r²SCAN run on Ti4SiN3 [P63/mmc], face: (0 0 1), rich: N finished: E_surf of the energetically preferred (001) termination in the N-rich limit = 2.24 J/m², WF of the (001) termination with the lowest surface energy at the N-rich chemical potential limit = 5.18 eV
r²SCAN run on GaTi4N3 [P63/mmc], face: (0 0 1), rich: N finished: E_surf of the energetically preferred (001) termination in the N-rich limit = 1.55 J/m², WF of the (001) termination with the lowest surface energy at the N-rich chemical potential limit = 4.20 eV
r²SCAN run on GaZr6N4 [Cmcm], face: (0 0 1), rich: N finished: E_surf of the energetically preferred (001) termination in the N-rich limit = 1.80 J/m², WF of the (001) termination with the lowest surface energy at the N-rich chemical potential limit = 3.87 eV